DFT results

r²SCAN run on NiPt6Al(111) surface (Fm-3m) (remark: on the Pt3Al side of (111), O next to Al, H to Pt) finished: activation barrier Ea for H2O(ads) dissociation calculated with the r2SCAN functional = 0.44 eV, ETS(H2O dissociation, r²SCAN) = -0.07 eV, r2SCAN energy of H2O fragments coadsorbed on neighboring sites = -0.49 eV
r²SCAN run on Li2LaOs2O7(100) surface (Cmc21) (remark: on (100), O next to Li, H to O) finished: activation barrier Ea for H2O(ads) dissociation calculated with the r2SCAN functional = 0.41 eV, ETS(H2O dissociation, r²SCAN) = -0.68 eV, r2SCAN energy of H2O fragments coadsorbed on neighboring sites = -0.67 eV
r²SCAN run on Ta4Ag3Al4C2(001) surface (Pm) (remark: on the AgAl side of (001), next to Al) finished: activation barrier Ea for H2O(ads) dissociation calculated with the r2SCAN functional = 0.50 eV, r2SCAN energy of H2O fragments coadsorbed on neighboring sites = -1.12 eV, ETS(H2O dissociation, r²SCAN) = -0.01 eV
r²SCAN run on Ac2Pd5Au (P4/mmm), (112) surface (remark: on (112), nearest to Ac and Pd) finished: activation barrier Ea for H2O(ads) dissociation calculated with the r2SCAN functional = 0.51 eV, ETS(H2O dissociation, r²SCAN) = -0.45 eV
r²SCAN run on NbIn4(110) surface (Im-3m) (remark: on (110), O next to Nb, H to In) finished: activation barrier Ea for H2O(ads) dissociation calculated with the r2SCAN functional = 0.71 eV, ETS(H2O dissociation, r²SCAN) = -0.08 eV, r2SCAN energy of H2O fragments coadsorbed on neighboring sites = -0.96 eV
r²SCAN run on Nb2VC3(001) surface (P4/nmm) (remark: on the second side of (001), O next to Nb, H to C and Nb) finished: activation barrier Ea for H2O(ads) dissociation calculated with the r2SCAN functional = 0.73 eV, ETS(H2O dissociation, r²SCAN) = -0.04 eV
r²SCAN run on Cu2GaS3 (Cc), (30-1) surface (remark: on the second side of (30−1), nearest to Ga and S) finished: activation barrier Ea for H2O(ads) dissociation calculated with the r2SCAN functional = 0.74 eV, ETS(H2O dissociation, r²SCAN) = -0.24 eV, r2SCAN energy of H2O fragments coadsorbed on neighboring sites = -0.30 eV
r²SCAN run on Bi4SeS2(0001) surface (R-3m) (remark: on the S side of (0001), O next to Bi, H to S) finished: activation barrier Ea for H2O(ads) dissociation calculated with the r2SCAN functional = 1.02 eV, ΔE‡_diss from H2O(g) (r²SCAN) = 0.81 eV, r2SCAN energy of H2O fragments coadsorbed on neighboring sites = 0.70 eV, ETS(H2O dissociation, r²SCAN) = 0.81 eV
r²SCAN run on HfNbC2(001) surface (P4/nmm) (remark: on (001), O next to Nb, H to C and Nb) finished: activation barrier Ea for H2O(ads) dissociation calculated with the r2SCAN functional = 0.59 eV, ETS(H2O dissociation, r²SCAN) = -0.01 eV
r²SCAN run on CsHg2 (Imma), (101) surface (remark: on (101), O next to Cs, H to Cs and Hg) finished: activation barrier Ea for H2O(ads) dissociation calculated with the r2SCAN functional = 1.41 eV, ΔE‡_diss from H2O(g) (r²SCAN) = 0.93 eV, ETS(H2O dissociation, r²SCAN) = 0.93 eV
r²SCAN run on SnTe3 (P4/mmm), (001) surface (remark: on the SnTe side of (001), O next to Sn, H to Te) finished: activation barrier Ea for H2O(ads) dissociation calculated with the r2SCAN functional = 1.27 eV, ΔE‡_diss from H2O(g) (r²SCAN) = 0.98 eV, r2SCAN energy of H2O fragments coadsorbed on neighboring sites = 0.83 eV, ETS(H2O dissociation, r²SCAN) = 0.98 eV
r²SCAN run on Nb3Au(001) surface (P4/mmm) (remark: on the Nb side of (001), nearest to Nb) finished: activation barrier Ea for H2O(ads) dissociation calculated with the r2SCAN functional = 0.25 eV, ETS(H2O dissociation, r²SCAN) = -0.46 eV
r²SCAN run on Tl13Sb5O2(010) surface (P2/c) (remark: on the second side of (010), O next to Sb, H to O) finished: activation barrier Ea for H2O(ads) dissociation calculated with the r2SCAN functional = 0.51 eV, ΔE‡_diss from H2O(g) (r²SCAN) = 0.28 eV, r2SCAN energy of H2O fragments coadsorbed on neighboring sites = -0.06 eV, ETS(H2O dissociation, r²SCAN) = 0.28 eV
r²SCAN run on YSc2Rh(100) surface (Pnma) (remark: on (100), next to Sc) finished: activation barrier Ea for H2O(ads) dissociation calculated with the r2SCAN functional = 0.11 eV, ETS(H2O dissociation, r²SCAN) = -0.76 eV
r²SCAN run on Nd6O7Se2(01-13) surface (P-3m1) (remark: on (01−13), O next to Nd, H to Nd and O) finished: activation barrier Ea for H2O(ads) dissociation calculated with the r2SCAN functional = 0.06 eV, ETS(H2O dissociation, r²SCAN) = -0.75 eV
r²SCAN run on Th3As5S(30-2) surface (P21/c) (remark: on (30−2), O next to Th, H to As and Th) finished: activation barrier Ea for H2O(ads) dissociation calculated with the r2SCAN functional = 0.20 eV, ETS(H2O dissociation, r²SCAN) = -0.81 eV
r²SCAN run on Pt8Al (C2/m), (311) surface (remark: on (311), O next to Al, H to Pt) finished: activation barrier Ea for H2O(ads) dissociation calculated with the r2SCAN functional = 0.47 eV, r2SCAN energy of H2O fragments coadsorbed on neighboring sites = -0.63 eV, ETS(H2O dissociation, r²SCAN) = -0.3 eV
r²SCAN run on MoCoIr2(001) surface (Cmcm) (remark: on (001), O next to Mo, H to Ir and Mo) finished: activation barrier Ea for H2O(ads) dissociation calculated with the r2SCAN functional = 0.60 eV, ETS(H2O dissociation, r²SCAN) = -0.26 eV
r²SCAN run on Mg2In12Sn10PTe23(010) surface (Imm2) (remark: on the In6Sn6PTe11 side of (010), O next to Sn, H to P) finished: activation barrier Ea for H2O(ads) dissociation calculated with the r2SCAN functional = 0.77 eV, ΔE‡_diss from H2O(g) (r²SCAN) = 0.41 eV, r2SCAN energy of H2O fragments coadsorbed on neighboring sites = 0.08 eV, ETS(H2O dissociation, r²SCAN) = 0.41 eV
r²SCAN run on Ti13Sn8N7(0001) surface (R3m) (remark: on the first side of (0001), next to Sn) finished: activation barrier Ea for H2O(ads) dissociation calculated with the r2SCAN functional = 1.36 eV, ΔE‡_diss from H2O(g) (r²SCAN) = 1.26 eV, r2SCAN energy of H2O fragments coadsorbed on neighboring sites = 0.71 eV, ETS(H2O dissociation, r²SCAN) = 1.26 eV
r²SCAN run on Ta6Au5C4(0001) surface (R-3m) (remark: on (0001), next to Au) finished: activation barrier Ea for H2O(ads) dissociation calculated with the r2SCAN functional = 1.60 eV, ΔE‡_diss from H2O(g) (r²SCAN) = 1.31 eV, r2SCAN energy of H2O fragments coadsorbed on neighboring sites = 0.80 eV, ETS(H2O dissociation, r²SCAN) = 1.31 eV
r²SCAN run on NbO-type tungsten mononitride(100) surface (remark: on the WN2 side of (100), O next to W, H to N and W) finished: activation barrier Ea for H2O(ads) dissociation calculated with the r2SCAN functional = 0.50 eV, ETS(H2O dissociation, r²SCAN) = -0.48 eV
r²SCAN run on D88 pentatitanium trisilicide(0001) surface (remark: on the Ti side of (0001), next to Ti) finished: activation barrier Ea for H2O(ads) dissociation calculated with the r2SCAN functional = 0.22 eV, r2SCAN energy of H2O fragments coadsorbed on neighboring sites = -2.67 eV, ETS(H2O dissociation, r²SCAN) = -0.77 eV
r²SCAN run on Ti3TaN4 (Pm-3m), (100) surface (remark: on the TiTaN2 side of (100), O next to Ta, H to N and Ta) finished: activation barrier Ea for H2O(ads) dissociation calculated with the r2SCAN functional = 0.32 eV, ETS(H2O dissociation, r²SCAN) = -0.38 eV